DFT results

DFT (r2SCAN) gives InFeO3 (space group R32, No. 155) (pressurized to 4 GPa) a magnetic moment of 0.0 μB per atom.